We ran r2SCAN+rVV10//rev-vdW-DF2 on SiH₃OC(CF₃)(CHC(CF₃)(O))* on Ir(111) (remark: the same calculation in rev-vdW-DF2 missed its lab check; some starts fell apart, so it may be short-lived) and found that its ΔE_ads (negative for stable adsorption) is -0.34 eV and its formation energy referenced to gas-phase H₂O, CH₄, SiH₄, HF and H₂ is 9.96 eV. We ran rev-vdW-DF2 on CO adsorbed on the Co/Si-terminated CoSi₂(110) surface (remark: this method missed its lab check) and found that its ΔE_ads (negative for stable adsorption) is -1.72 eV and its formation energy referenced to gas-phase CH₄, H₂O and H₂ is 1.03 eV. When atomic Cl adsorbed on α-cristobalite SiO2(101) with 4.9 Cl per nm² (at an adsorbate coverage of 0.61 per square nanometre) is calculated with r2SCAN+rVV10 (remark: not checked against measurements), the binding energy to the surface (negative if bound) is -0.39 eV and the ΔE_ads relative to ½ Cl₂(g) is 0.92 eV. We ran r2SCAN+rVV10//rev-vdW-DF2 on Ru(PF3)5 adsorbed on Ru(0001) (remark: the same calculation in rev-vdW-DF2 missed its lab check) and found that its ΔE_ads (negative for stable adsorption) is -0.79 eV and its formation energy relative to Ru(s), HF(g), PH₃(g) and H₂(g) is -11.29 eV. When SiMe3(OMe) adsorbed on hydroxylated monoclinic HfO2(-111), with 2.3 terminal OH and 2.3 bridging OH per nm² (molecularly adsorbed at 0.76 per nm²) is calculated with r2SCAN+rVV10 (remark: not checked against measurements; at best metastable, as a reacted form is lower in r2SCAN+rVV10), the binding energy to the surface (negative if bound) is -1.37 eV. We ran ωB97M-V//r2SCAN+rVV10 on AlN(0001) with NH₂ on three of every four top Al atoms and NH₃ on the fourth, with adsorbed N₂H₄ (molecularly adsorbed at 1.00 per nm²) (remark: not checked against measurements; the slab has an unscreened polarization field) and found that its binding energy to the surface (negative if bound) is -0.37 eV. When CF3 adsorbed on bare Mo(110) (coverage 0.89 per nm², intact) is calculated with r2SCAN+rVV10 (remark: this method missed its lab check), the binding energy to the surface (negative if bound) is -2.62 eV. When SiH3(NMe2) adsorbed on Si(100)-(2×1), with one OH and one H on each dimer, and every OH on the same side of the row (molecularly adsorbed at 0.85 per nm²) is calculated with rev-vdW-DF2//r2SCAN+rVV10 (remark: not checked against measurements), the binding energy to the surface (negative if bound) is -0.62 eV. When acetone adsorbed on bare NiSi(010), in the setting Pnma, whose b is the shortest axis (molecularly adsorbed at 0.89 per nm²) is calculated with r2SCAN+rVV10 (remark: not checked against measurements; the thin slab distorts; the surface is metastable, as it has a lower form), the binding energy to the surface (negative if bound) is -2.41 eV. When GaN(0001) with OH on three of every four top Ga atoms and H₂O on the fourth, with adsorbed WF₆ (molecularly adsorbed at 0.95 per nm²) is calculated with r2SCAN+rVV10 (remark: not checked against measurements; the slab has an unscreened polarization field; the surface is metastable, as it has a lower form; a bond of the surface opens), the binding energy to the surface (negative if bound) is -1.72 eV. We ran RPBE//rev-vdW-DF2 on adsorbed HCHO on the Mo–Si-terminated t-MoSi₂(110) surface (t = tetragonal) (remark: the same calculation in rev-vdW-DF2 missed its lab check) and found that its ΔE_ads (negative for stable adsorption) is -1.08 eV and its formation energy referenced to gas-phase CH₄, H₂O and H₂ is 1.29 eV. We ran rev-vdW-DF2 on SiCl2 adsorbed on bare C54-TiSi2(001) (coverage 0.64 per nm², intact) (remark: not checked against measurements; the thin slab distorts; the surface is metastable, as it has a lower form; at best metastable, as a reacted form is lower in r2SCAN+rVV10) and found that its binding energy to the surface (negative if bound) is -2.76 eV. When Mo(CO)₆/H/Si₀.₅Ge₀.₅(100)-(2×1) with 1 ML H, i.e. one H per surface dimer atom (molecularly adsorbed at 0.82 per nm²) is calculated with HSE06-D3//r2SCAN+rVV10 (remark: not checked against measurements; one random arrangement of the alloy), the binding energy to the surface (negative if bound) is -0.57 eV. We ran r2SCAN+rVV10 on ethylenediamine adsorbed on hydroxylated α-Al2O3(0001), with 15.3 bridging OH per nm² (molecularly adsorbed at 0.73 per nm²) (remark: not checked against measurements) and found that its binding energy to the surface (negative if bound) is -0.89 eV. We ran optB88-vdW//rev-vdW-DF2 on SiH2Cl2 adsorbed on Ni-terminated δ-Ni2Si(100) (axes b < a < c) precovered with 2.9 PF3 per nm² (A = 1.05 nm²) (remark: the same calculation in rev-vdW-DF2 missed its lab check on clean surfaces; the layer rearranges into a higher form than its reference, and a lower one may exist; it may split as it lands) and found that its ΔE_ads (negative for stable adsorption) is -1.48 eV and its ΔE_ads relative to the clean surface (positive = weaker adsorption) is 0.25 eV. When GeH₄(ads) on surface-fluorinated monoclinic-phase ZrO₂(1̄11) with 18.0 F per 100 Å² (molecularly adsorbed at 0.75 per nm²) is calculated with RPBE-D3//r2SCAN+rVV10 (remark: not checked against measurements; the surface is metastable, as it has a lower form), the binding energy to the surface (negative if bound) is -0.20 eV. When atomic H adsorbed on Ge(100)-(2×1), with one OH and one H on each dimer, and every OH on the same side of the row (at an adsorbate coverage of 0.78 per square nanometre) is calculated with HSE06-D3//r2SCAN+rVV10 (remark: not checked against measurements; at best metastable, as a reacted form is lower in r2SCAN+rVV10; a bond of the surface opens), the binding energy to the surface (negative if bound) is -1.40 eV and the ΔE_ads relative to ½ H₂(g) is 0.87 eV. When dimethylaluminium chloride adsorbed on adsorbate-free InP(110) (molecularly adsorbed at 0.68 per nm²) is calculated with RPA@PBEsol//r2SCAN+rVV10 (remark: not checked against measurements; counts from the monomer, though the vapour can be largely dimers), the binding energy to the surface (negative if bound) is -1.58 eV. When SiH2I2 adsorbed on Cu(111) is calculated with RPBE//rev-vdW-DF2 (remark: the same calculation in rev-vdW-DF2 missed its lab check; an adsorbate has partly split; some starts fell apart, so it may be short-lived), the ΔE_ads (negative for stable adsorption) is -0.70 eV and the formation energy referenced to gas-phase HI, SiH₄ and H₂ is -1.93 eV. We ran RPBE//rev-vdW-DF2 on Al(C₂H₅)₃ on Al-precovered (14.9 nm⁻²), Al-terminated RuAl(100) (A = 1.07 nm²) (remark: the same calculation in rev-vdW-DF2 missed its lab check on clean surfaces; an adsorbed state may be short-lived; the layer is metastable) and found that its ΔE_ads (negative for stable adsorption) is -0.11 eV and its ΔE_ads relative to the clean surface (positive = weaker adsorption) is 0.19 eV. When Al(CH3)3 adsorbed on Al/Sc-terminated Al3Sc(111) precovered with 16.4 Al per nm² (1.16 nm² cell) is calculated with r2SCAN+rVV10//rev-vdW-DF2 (remark: the same calculation in rev-vdW-DF2 missed its lab check on clean surfaces; the surface itself rearranges; an adsorbed state may be short-lived), the ΔE_ads (negative for stable adsorption) is -1.17 eV and the ΔE_ads relative to the clean surface (positive = weaker adsorption) is -0.02 eV. We ran HSE06-D3//r2SCAN+rVV10 on hexafluorobutadiene adsorbed on 4H-SiC(0001), with one OH on each top Si atom (coverage 1.02 per nm², intact) (remark: not checked against measurements; an idealized termination) and found that its binding energy to the surface (negative if bound) is -0.36 eV. When W(NtBu)2(NMe2)2 adsorbed on TiN(111), with a full layer of O in the places of the next N, and H on one O in three (coverage 0.62 per nm², intact) is calculated with r2SCAN+rVV10 (remark: not checked against measurements; an idealized termination; at best metastable, as a reacted form is lower in r2SCAN+rVV10), the binding energy to the surface (negative if bound) is -1.35 eV. We ran ωB97M-V//r2SCAN+rVV10 on Ru(EtCp)2 adsorbed on bare rutile TiO2(110) (molecularly adsorbed at 0.87 per nm²) (remark: not checked against measurements; depends on the slab's thickness) and found that its binding energy to the surface (negative if bound) is -1.27 eV.